Ni1 Pd1 Ru2 Sn4 Ta4 [I-4] was studied in DFT (PBEsol), where its hole effective mass m_h* harmonically averaged over directions equals 0.549 mₑ.
Co2 Ga1 Ni1 [P4/mmm] was studied in GAM (remark: without LO-TO splitting), where its ω_max(Γ) equals 295 cm-1.
O4 Pb2 Ta1 [I4/mmm] was studied in TM, where its average volume per atom equals 15 Å³ per atom.
Within DFT (r2SCAN), MnRhCoSi [F-43m] (-2% biaxial strain in the (001) plane) is found to have a calculated bandgap energy of 0.0 eV.